DFT (r2SCAN) predicts that the recoil ejection of Cl from the surface of Si(100)-(2×1), with one H on each dimer atom, then modified (added HCl: 5.1 per nm²) (kick along the outward normal to the Cl atom, which has 1 Cl-Si bond to the surface and is outermost, 1.18 nm² cell at 0 K) has a d(Cl–Si) for the bond to the surface before the kick of 2.04 Å and a QTAIM charge of the kicked Cl atom prior to the kick of -0.73 e.